formula & space group & case & measured & method & remark & calculated band gap [eV] \\
\hline
antifluorite Li2Te & Fm-3m & - & - & r2SCAN & - & 2.95 \\
triclinic C₁₂H₁₆Cl₂AgN₄O₂ & #2 & - & - & r2SCAN & doubtful: a missing or small moment may come from starting with too little spin, or none & 0.00 \\
Pb2CSn & Ama2 & +1.5% biaxial strain in the (001) plane, other dimensions held & - & r2SCAN & - & 0.00 \\
triclinic C₁₀H₇N₃ & #2 & - & - & optB88-vdW & - & 2.26 \\
Na2InGaS4 & Amm2 & - & - & sX-LDA & - & 2.06 \\
hexagonal lanthanum oxide & #164 & (112̄0) biaxial strain, ε = +2% & unstrained La2O3 (P-3m1): band gap 6.0 eV & PBE0@PBE & - & 6.39 \\
trigonal PbMg₂Se₂Te & #156 & - & - & r2SCAN0 & - & 1.97 \\
wurtzite zinc polonide & - & (0001) biaxial strain, ε = +3% & - & r2SCAN & doubtful: the gap is so narrow that the bands may be crossed or inverted & 0.05 \\
monoclinic Sc₆SnGeS₄ & #12 & +2% [010] uniaxial strain & - & PBEsol & - & 0.00 \\
monoclinic Ba₂SrTi₃O₉ (barium strontium titanium oxide) & #8 & - & - & r2SCAN & - & 2.52 \\
Ti3Ni13 & P-6m2 & - & - & r2SCAN & - & 0.00 \\
triclinic CuMnGaS₃ (copper manganese gallium sulfide) & #1 & 90° magnetic spiral & - & HSE06 & - & 1.77 \\
rhombohedral Ca₃NiMnO₆ (calcium nickel manganese oxide) & #167 & (112̄0) biaxial strain, ε∥ = -3.6%, ε⊥ = 0 & - & HSE06 & not the ground state & 4.08 \\
trigonal MgCd₃Se₂Te₂ & #156 & - & - & HSE06 & - & 1.35 \\
Zr6CrAs2 & P-62m & at 5 GPa & - & LDA & - & 0.00 \\
monoclinic bismuth sulfide & #11 & - & Bi2S3 (phase not stated): band gap 1.3 eV (direct, approximate) & PBEsol0 & - & 2.39 \\
Mn2FeNi9 & P-3m1 & - & - & HISS & - & 0.00 \\
CsTaI6 & C2/m & - & - & DD-RSH-CAM & - & 2.54 \\
orthorhombic La₂InTe (lanthanum indium telluride) & #63 & - & - & HSE06 & - & 0.00 \\
wolframite indium tantalate & - & (001) biaxial strain, ε = +0.5% & - & LDA & - & 3.42 \\
Si2C3 & C2/m & - & - & HSE06 & - & 1.89 \\
orthorhombic intermetallic Ru₃PtNi₂ & #51 & in the Fe₃PtNi₂ lattice & - & PBEsol & - & 0.00 \\
beta-boron oxide & - & - & B2O3 (α, hexagonal, P3121): band gap 9.0 eV & HSE06 & - & 10.63 \\
Sc3In3SnSe8 & R-3m & - & - & HSE06 & - & 0.00 \\